DFT results

crystal  symmetry  case  functional  remark  result  lab value
orthorhombic BeZnS$_2$  Pna2$_1$  (100)-oriented surface, 15.5 Å film  GGA-PBEsol  -  calculated lowest direct bandgap 3.213 eV  -
monoclinic CuCdGaS$_3$  Cm  (010)-oriented surface, 3.8 Å film  HSE12s  -  electron affinity χ 3.3 eV  -
SbVO4  Cmc21  -  PBEsol+U  -  calculated band gap 1.8 eV  -
Ti6GeSi2  P31m  neutral Ge vacancy, 54-atom cell  HSEsol  -  electronic density of states near the Fermi level (within about 0.4 eV) 0.463 states/eV per atom  -
cubic IrBiTe  P2$_1$3  (001)-oriented surface, 13.0 Å film  r²SCAN  -  γ$_{surf}$ 0.9 J/m2  -
rhombohedral Sc$_4$Pd$_2$CuIn  R-3m  -  GGA-PBEsol  -  atomic volume 18 Å3/atom  -
rhombohedral La$_2$GeI$_2$  R-3m  two-dimensional crystal, 3 layers  r²SCAN+D3(BJ)  -  cleaving energy 0.2 J/m2  -
Cs2SnCl2I2  I4/mmm  (100) surface, 13.8 Å film  HSE  -  electron affinity χ 2.6 eV  -
hexagonal BaAuO$_2$  P6$_3$/mmc  (11-20)-oriented surface, 6.3 Å film  r²SCAN  doubtful: a missing or small moment may come from starting with too little spin, or none  electronic density of states near the Fermi level (within about 0.2 eV) 1.720 states/eV per atom  -
rhombohedral zinc oxide  R3m  V$_\text{O}^{0}$ defect (site 1 of 3), 24-atom cell  DSH  -  calculated maximum bandgap in the neighbourhood of the Fermi energy 3.201 eV; calculated HOMO-LUMO energy gap ΔE$_{HL}$ 3.201 eV  undoped ZnO (P63mc): band gap = 3.3 eV (298 K)
Ti3Cu4Ge2  P-62m  -  r²SCAN  -  lattice parameter along the a axis 6.159 Å; c 3.832 Å; density 7.163 g/cc; average nearest-neighbor distance ⟨d$_{NN}$⟩ 2.446 Å; minimum distance between any two atoms 2.387 Å  -
cristobalite-like germanium diselenide  I-42d  Zn$_\text{Ge}$ defect, 6.25% Zn  GGA-PBEsol  doubtful: the moment doesn't fit the electron count, so bands are partly filled on this k-mesh  total spin moment per cell 1.744 Bohr magnetons; maximum site-projected spin moment 0.136 Bohr magnetons  -